DFT-r2SCAN gives Cs2In7Bi (P-4m2) a bismuth 6s occupation number per atom of 1.7, a mean energy of the filled bismuth 6s states measured from the Fermi level of -10.86 eV, a bismuth 6p occupation number per atom of 3.2 and a mean energy of the filled bismuth 6p states measured from the Fermi level of -2.58 eV. DFT-r2SCAN predicts that SrMo6Se8 (R-3) has a Sr-site Vzz of -5.25 ×10²¹ V/m², an asymmetry parameter of the electric field gradient at Sr of 0.00, an absolute value of eQV_zz/h at the strontium nucleus of 38.7 MHz, a highest pure quadrupole resonance frequency of strontium of 6.45 MHz, a Mo-site Vzz of -3.13 ×10²¹ V/m² and an asymmetry parameter of the electric field gradient at Mo of 0.36. DFT-r2SCAN predicts that Sr2Au4In5 (Immm) has a CIELAB lightness of 87, a CIE 1976 a* coordinate of 0.00, a b* (CIELAB color) of 1 and a chroma in the CIE L*a*b* colour space of 1. r2SCAN+rVV10 shifted to the HSE06 gap predicts that CsH3PO3F (P21/c) has a direct absorption edge (α = 1 μm⁻¹) of 8.66 eV, a calculated absorption onset energy minus bandgap of 0.16 eV, a direct absorption edge (α = 10 μm⁻¹) of 8.83 eV, a direct absorption coefficient at 589 nm of 0.00 per μm and an ideal solar cell efficiency for a 0.5 μm thick absorber with direct absorption only of 0.0 %. r2SCAN+rVV10 predicts that Tl3Ag2PaSe6 (C2/m) has a density of electronic states at εF of 0.46 per eV per atom. DFT-r2SCAN predicts that HfAu4Zn5 (P4/mmm) has a C_abs/V of a small sphere in water (400–700 nm) of 18 μm²/μm³ and a C_abs/V of a small sphere in water (700–1350 nm) of 2.8 μm²/μm³. DFT-r2SCAN gives Ru5GaGe4 (P4/mmm) a wavelength of the dip in R(λ) of 720 nm and a reflectance at the dip of 41 %. DFT-r2SCAN predicts that Ni2CuB (C2/m) has a bare Drude plasma energy of 4.72 eV, a smallest principal Drude plasma energy ħω_p of 3.79 eV, a lowest volume plasmon energy Ep of 13.95 eV, a localized surface plasmon resonance quality factor −ε1/ε2 at 633 nm of 0.60, a solar absorptance of an opaque sample of 36 % and a visible light transmittance of a 10 nm film of 29 %.